DD-RSH-CAM+SOC run on monoclinic O₇P₂Zn₂ (space group C2/c) finished: theoretical band-gap energy = 8.6 eV
DFT (PBEsol) run on triclinic BaNiO₂S₂Sr₂ (space group P1) (remark: doubtful: the cell and its end members may not have kept one structure) finished: energy relative to the composition-weighted average of BaSr₂NiO₄ and BaSr₂NiS₄ in their C2/c forms = 74.36 meV/atom